Simulation summary

compound; symmetry; system; theory; volume [Å³ per atom]
bismuth zinc iron oxide BiZn2FeO5; P63/mmc; -; r2SCAN+U; 13.0
Mn2W2O9; Pmmn; -; DFT-r2SCAN; 13.9
LaGaSiO5; C2/c; no spin; DFT-r2SCAN; 11.9
calcium scandium vanadium oxide CaScVO4; Pnma; -; DFT-r2SCAN; 11.2
SrCuIn5; Cmmm; -; DFT-r2SCAN; 25.5
strontium magnesium germanide SrMgGe2; Pnma; -; DFT-r2SCAN; 24.0
rhodium zirconium sulfide Rh2ZrS5; C2/m; -; r2SCAN+rVV10; 18.7
MgAlH5; P21/c; -; r2SCANh; 9.2